Calculated properties

We ran optB88-vdW//r2SCAN+rVV10 on an inhibitor layer of (diethylamino)trimethylsilane (bound by SiMe3(NEt2) → SiC7H18N* + ½ H2) on bare Ru(0001) (1.57 nm² cell) (remark: r2SCAN+rVV10 missed its lab check on layers' densities and losses) and found that its saturation coverage θ_sat (filled until no sites remain or further molecules gain over 1.0 eV less than the first) is 1.9 molecules per nm².
We ran ωB97M-V//r2SCAN+rVV10 on an inhibitor layer of HCOOH (bound by HCOOH + OH* → CHO2* + H2O) on amorphous HfO2 surface with an OH density of 6.7 nm⁻² (lateral cell area: 1.19 nm²) (remark: r2SCAN+rVV10 missed its lab check on layers' densities and losses; one patch of a glass that a learned potential made) and found that its saturation coverage θ_sat (filled until no sites remain or further molecules gain over 1.0 eV less than the first) is 6.7 molecules per nm².